With r²SCAN+rVV10, we obtain for Si-doped t-Hf₀.₅Zr₀.₅O₂ (P42/nmc, 6.25% Si on cation sites) (εxx = εyy = -3% referred to the polar phase's (111) plane, this phase's own lowest-energy orientation, one SQS realization, Hf₁₅Zr₁₅Si₂O₆₄) (remark: the tetragonal cell is distorted, and is tetragonal only on average) a mean Born dynamical charge of Si of 3.92 e, a mean Born dynamical charge of Hf of 5.20 e, a mean Born dynamical charge of Zr of 5.25 e and a mean Born dynamical charge of O of -2.57 e.

With r²SCAN+rVV10, we obtain for P42/nmc-phase HfO₂ with 6.25% Si on the cation sublattice, dopants filling neighbouring cation planes one by one, the planes normal to the c axis of the polar phase (no applied stress or strain, modeled with a Hf₃₀Si₂O₆₄ cell) (remark: the tetragonal cell is distorted, and is tetragonal only on average; the cell is held, and may deform if free) a mean Born dynamical charge of Si of 3.84 e, a mean Born dynamical charge of Hf of 5.22 e and a mean Born dynamical charge of O of -2.57 e.